{"formula": "bare Cu(100)", "case": "surface Cu atom (bonded to 8 Cu, and to Si and I of the adsorbate; 0.1 Å above the adsorbate-free surface's top heavy atom; one of 2 alike) beside reacted SiH2I2 (split into SiH2 (on Cu) and 2 × I (on Cu)), coverage 0.99 per nm²", "xc": "r2SCAN on r2SCAN+rVV10 geometries", "remark": "other products may be lower", "Bader charge of Cu (ground state) [e]": -0.01, "Bader charge of Cu (with the core hole, counting its charge) [e]": 0.51}